Computed values

r2SCAN run on monoclinic Ca2BiF (space group P21/c, monoclinic) finished: V/N = 26.3 Å³ per atom
r2SCAN run on orthorhombic Hf2ZrN4 (space group Pnma, orthorhombic) finished: V/N = 12.2 Å³ per atom
PBEsol run on tetragonal NaIn2Ga (space group P4/mmm, tetragonal) finished: V/N = 22.7 Å³ per atom
r2SCAN run on tetragonal ThSbTe (space group P4/nmm, tetragonal) finished: V/N = 30.3 Å³ per atom
r2SCAN+rVV10 run on AgZn2InTe4 (space group I-4) finished: V/N = 30.7 Å³ per atom
HSE06+D3 run on tetragonal LiTlTe (space group P4/nmm, tetragonal) finished: V/N = 26.2 Å³ per atom
r2SCAN run on trigonal MnNiSb2 (space group P-3m1, trigonal) finished: V/N = 19.3 Å³ per atom
r2SCAN run on CaSn(AsO4)2 (space group C2/c) finished: V/N = 13.6 Å³ per atom
r2SCAN run on tetragonal Sc2CoIn8 (space group P4/mmm, tetragonal) finished: V/N = 21.5 Å³ per atom
HSEsol run on monoclinic PbZrO4 (space group P2/c, monoclinic) finished: V/N = 12.7 Å³ per atom
r2SCAN+D4 run on Sb2Cl7F3 (space group C2) finished: V/N = 26.4 Å³ per atom
r2SCAN+rVV10 run on orthorhombic Er5Bi2 (space group Cmcm, orthorhombic) finished: V/N = 28.4 Å³ per atom